Simulation summary

* gas-phase dissociative electron attachment e⁻ + TaCl4(NHtBu) → TaCl4 + NHtBu⁻: B2GP-PLYP-D3(BJ)//ωB97X-D3(BJ) (remark: not checked against measurements) thermodynamic threshold (T = 0 K) 2.94 eV